formula, symmetry, functional, result
Hf4NiGa, I422, r²SCAN, energy of formation -0.3 eV/atom
NbO2F, P212121, r2SCAN with spin–orbit coupling, valence spin splitting 3 meV; conduction spin splitting 33 meV; conduction spin splitting coefficient α 0.31 eV Å
URh6Pb, P4/mmm, r²SCAN, "electrons per atom (filled shells, U 6d) 3.2; band centre from the Fermi level (filled shells, U 6d) -3.49 eV; electrons per atom (filled shells, U 5f) 2.8; band centre from the Fermi level (filled shells, U 5f) -1.97 eV; electrons per atom (filled shells, Rh 4d) 8.2; band centre from the Fermi level (filled shells, Rh 4d) -2.69 eV"
La2Au4Sn3Ge, P-4m2, r²SCAN, mean Bader basin volume (La) 24.2 Å³; mean Bader basin volume (Au) 25.8 Å³; mean Bader basin volume (Sn) 21.9 Å³; mean Bader basin volume (Ge) 20.0 Å³
C13H17ClN4O3, P-1, HSE, calculated least direct gap 3.25 eV; calculated band gap with spin-orbit coupling 3.23 eV
Sc6MnBi2, P-62m, r²SCAN, states at the Fermi level 0.43 per eV per atom
Ca6CuIn3, P21/m, r²SCAN, mean Bader basin volume (Ca) 17.2 Å³; mean Bader basin volume (Cu) 43.3 Å³; mean Bader basin volume (In) 47.6 Å³
hexagonal GaP, -, r²SCAN, distance to the next valence band 0.00 eV